Computed values

BaSr$_{2}$Sn$_{3}$O$_{9}$ in P4/mmm; vdW-DF-cx (remark: doubtful: it includes the strain energy of another functional's geometry); formation energy -2.35 eV per atom
La$_{3}$AlO$_{6}$ in R32; DFT (LDA) (remark: doubtful: it includes the strain energy of another functional's geometry); formation energy -3.46 eV per atom
Al$_{3}$AsSb$_{2}$ in I$\bar{4}$m2; AM05; formation energy -0.17 eV per atom
ordered Zn$_{0.5}$Hg$_{0.5}$S in P3m1; DFT-PBEsol; formation energy -0.46 eV per atom